First-principles data

Formula & Symmetry & System & Theory & Bulk modulus B [GPa] \\
\hline
TaNi7 & P-6m2 & - & SevenNet-l3i5 (machine-learned potential) & 210 \\
Cu$_3$IrIn$_8$ & Pm$\bar{3}$m & - & DFT (PBEsol) & 80 \\
LaYRu$_2$CSi$_2$ & Cm & - & PET-OMat-S (machine-learned potential) & 109 \\
Ni$_3$AuIn$_2$ & P6/mmm & - & DFT (LDA) & 141 \\
InGa$_3$P$_3$Sb & P3m1 & using the InGa$_3$As$_3$Sb cell parameters & DFT (PBEsol) & 44 \\
Mg$_2$PbH$_6$ & P$\bar{3}$1m & - & DFT (r2SCAN) & 43 \\
Al$_4$BSb$_5$ & I$\bar{4}$m2 & - & PET-OMAD-S (machine-learned potential) & 56 \\
Sc$_5$Ru$_4$In & P4/mmm & - & DFT (PBEsol) & 123 \\